Within DFT-r2SCAN, the (11$\bar{2}$0) face of TaN (tantalum(III) nitride) (space group P$\bar{6}$m2) (WC prototype, 16.1 Å slab, stepped termination, in-plane cell 2.88 × 10.17 Å) (remark: r2SCAN probably overstates the clean faces' magnetism) is found to have a workfunction (the lower of its 2 distinct values) of 3.39 eV and a workfunction (the higher of its 2 distinct values) of 4.38 eV.